Q: What does r2SCAN give for CaGa2Sb (P4/mmm)?
A: The electronic DOS in a window of about ±0.2 eV centered on the Fermi energy is 0.388 states/eV per atom.

Q: What does LDA give for Sn2GePb (#122) (-0.75% axial strain in the [001] direction)?
A: The electronic DOS in a window of about ±0.2 eV centered on the Fermi energy is 0.117 states/eV per atom.

Task: estimate the r2SCAN result for Mg3RuPd2Pb3 (#189).
Answer: electronic DOS in a window of about ±0.2 eV centered on the Fermi energy 0.448 states/eV per atom

Task: estimate the WC result for Pt2Al3 (#164) (+2.4% axial strain in the [0001] direction).
Answer: electronic DOS in a window of about ±0.2 eV centered on the Fermi energy 0.171 states/eV per atom

Task: estimate the LDA+SOC result for MgRuIn (#38) (under biaxial strain of -1.2% in the (001) plane) (remark: doubtful: the average over energy may be far from the value at the Fermi level itself, and can even change the other way).
Answer: electronic DOS in a window of about ±0.2 eV centered on the Fermi energy 0.455 states/eV per atom

Q: What does vdW-DF2 give for Ta2Nb2SiC2 (R3m) (+1.2% biaxial strain in the (0001) plane)?
A: The electronic DOS in a window of about ±0.2 eV centered on the Fermi energy is 0.574 states/eV per atom.

Q: What does r2SCAN give for Y2BiS2 (#139)?
A: The electronic DOS in a window of about ±0.2 eV centered on the Fermi energy is 0.434 states/eV per atom.

Task: estimate the SCAN+rVV10 result for TmMn2Sn2 (#139).
Answer: electronic DOS in a window of about ±0.2 eV centered on the Fermi energy 1.192 states/eV per atom, spin polarisation of the electronic states near the Fermi level -52.53 % and largest local spin magnetic moment μ_spin 3.578 μB